First-principles data

* SrMgSe2 (space group R-3m): PBEsol+D3 hole effective mass m$_h$* harmonically averaged over directions 0.355 m_e, Hill shear modulus 33.89 GPa, VRH-averaged elastic modulus E 84.70 GPa, C$_{11}$ 96.71 GPa, C$_{12}$ 34.95 GPa